First-principles data

[PET-MAD-S 1.6 (machine-learned potential)] CaPd2AsP3 [Imm2] (remark: doubtful: the cell and its end members may not have kept one structure): ΔE_mix vs. I4/mmm CaPd2P4 and I4/mmm CaPd2As4 = 17.07 meV atom⁻¹